r²SCAN gives V_O with SH added, near the amorphous HfO2/amorphous In2O3 interface (a-In2O3 side of interface 1, d = 0.6 Å) (remark: one site in one model; shallow levels aren't counted; the passivant doesn't stay bonded at the defect; includes a wider rearrangement of the stack; its depth differs with its charge) an energetically favored charge state with the Fermi level at the top of the valence band of amorphous In2O3 of 5 e.